r2SCAN gives Fe(N2H4)(PO4) (space group Pccn, No. 56) an electric field gradient (EFG) Vzz at iron nuclei of 3.01 ×10²¹ V/m², a Fe quadrupolar asymmetry parameter ηQ of 0.54, an electric field gradient (EFG) Vzz at phosphorus nuclei of -0.25 ×10²¹ V/m², a P quadrupolar asymmetry parameter ηQ of 0.35, an electric field gradient (EFG) Vzz at nitrogen nuclei of 8.91 ×10²¹ V/m² and a N quadrupolar asymmetry parameter ηQ of 0.86.
r²SCAN shifted to the HSE06 gap gives FrIrF6 (space group C2/m, No. 12) a calculated absorption onset relative to the band gap of 0.06 eV, an absorption threshold for vertical transitions at α = 10 μm⁻¹ of 5.09 eV, a direct contribution to the absorption coefficient at 589 nm of 1.7 per μm and a theoretical maximum power conversion efficiency of a 0.5 μm thick solar cell from direct absorption of 6.3 %.
r²SCAN+rVV10 predicts that La3Se2S (space group Immm, No. 71) has an ε″ (interband, 0.5 eV) of 22, an ε″ (interband, 0.75 eV) of 8.3, an ε″ (interband, 1 eV) of 4.1, an ε″ (interband, 1.25 eV) of 2.5, an ε″ (interband, 1.5 eV) of 2.3 and an ε″ (interband, 2 eV) of 1.9.
r2SCAN gives Mg14HfSn (space group Amm2) a shortest Mg–Mg bond length of 3.04 Å and a nearest-neighbour Hf–Sn distance of 3.10 Å.
r2SCAN predicts that Ca3Ga2Ge2 (space group C2/m, No. 12) has an unsigned quadrupole coupling constant (QCC) of Ge of 48.4 MHz and a highest Ge NQR frequency of 8.00 MHz.
r2SCAN predicts that SnAs3 (space group R-3m, No. 166) has a shortest As–As bond length of 2.46 Å and a nearest-neighbour Sn–As distance of 2.78 Å.
r2SCAN predicts that Sr2Rh3PdSb4 (space group P-4m2, No. 115) has a nearest-neighbour Rh–Sb distance of 2.63 Å, a nearest-neighbour Pd–Sb distance of 2.68 Å and a nearest-neighbour Sr–Rh distance of 3.47 Å.
r2SCAN predicts that Y2MgS4 (space group Pnma, No. 62) has a conduction-band effective mass of 0.71 m0.
r2SCAN gives InRh5S8 (space group F-43m) a real permittivity ε′ at 633 nm of 8.3 and a dielectric loss factor ε″ at 633 nm wavelength of 17.
r²SCAN+rVV10 predicts that Ba4IrSe (space group C2/m, No. 12) has a real permittivity ε′ at 633 nm of 2.8 and a dielectric loss factor ε″ at 633 nm wavelength of 4.7.
r2SCAN predicts that the 193Ir Mössbauer spectrum of YIr2Al9 (space group I41/amd) has an isomer shift (IS) at the Ir site relative to Ir metal of 0.55 mm/s.
r2SCAN predicts that PrMnSi2 (space group Cmcm, No. 63) has a praseodymium 5d occupation number per atom of 2.4, a Pr 5d-band center vs. EF (occupied states) of -2.62 eV, a manganese 3d occupation number per atom of 5.7, a Mn 3d-band center vs. EF (occupied states) of -2.73 eV, a silicon 3p occupation number per atom of 3.0 and a Si 3p-band center vs. EF (occupied states) of -3.49 eV.
r2SCAN predicts that Li2EuSiS4 (space group I-42m) has a density of states effective mass for electrons of 0.27 m0, an effective density of states in the conduction band at 300 K of 3.6e+18 cm^-3, an energy separation to the next conduction band of the same spin of 1.47 eV, an energy of the opposite-spin conduction band minimum above the CBM of 0.19 eV, a separation of the two highest valence bands in the VBM spin channel of 0.00 eV and a splitting between the highest spin-up and highest spin-down valence states of 2.17 eV.
r2SCAN predicts that Ag3SbBr2F6 (space group C2/m, No. 12) has a bromine 4p occupation number per atom of 5.5, a VBM-referenced center of mass of the occupied Br 4p partial DOS of -2.51 eV, a fluorine 2p occupation number per atom of 5.6 and a VBM-referenced center of mass of the occupied F 2p partial DOS of -5.01 eV.
r2SCAN gives Ca4RhGa (space group C2/c) a Ca 3d contribution to N(EF) in states per eV per Ca atom of 0.24, a Rh 4d contribution to N(EF) in states per eV per Rh atom of 0.14, a Ga 4s contribution to N(EF) in states per eV per Ga atom of 0.018 and a Ga 4p contribution to N(EF) in states per eV per Ga atom of 0.56.
r2SCAN gives Sc6C2Sb3 (space group I4/mmm, No. 139) a Sc 3d contribution to N(EF) in states per eV per Sc atom of 0.54, a C 2p contribution to N(EF) in states per eV per C atom of 0.077, a Sb 5s contribution to N(EF) in states per eV per Sb atom of 0.005 and a Sb 5p contribution to N(EF) in states per eV per Sb atom of 0.083.